First-principles data

With PBEsol, we obtain for the solute Mo on the (0001) surface of Ru (space group P63/mmc) (unreconstructed, with the A step (close-packed, with a square microfacet), on the vicinal (01-19) surface with terraces 10.5 Å wide on average, between A and B steps in turn, one Mo per 8.1 Å of step, with Mo in place of a step-edge Ru atom) a magnetic moment on the Mo atom of 0.0 μB.